First-principles data

formula; space group; functional; density of electronic states at εF [per eV per atom]
Ta4Mo3Pt; Pmmm; r2SCAN; 0.50
Ga4IrNi3Y2; P-4m2; r2SCAN; 0.60
Pd5Ba2As3; Ibam; r2SCAN; 0.62
Ni3Fe; P-6m2; r2SCAN; 0.75
RuNiLa2; P21/m; r2SCAN; 0.38
NiAlTe; R3m; r²SCAN+rVV10; 0.21
Ag14InBi; P4/mmm; r2SCAN; 0.30
In4CoSr; Cmcm; r2SCAN; 0.45